DFT results

We ran DFT (r2SCAN) on an interstitial N2 molecule in amorphous InGaZnO4 of low density (5.53 g/cm³) (mean over sites beside voids) (remark: a learned potential made the glass; not checked against measurements; a lower hop is often missed; one hop doesn't show how mobile it is) and found that its lowest single-jump migration energy Em of N2 (charge 0) is 1.70 eV.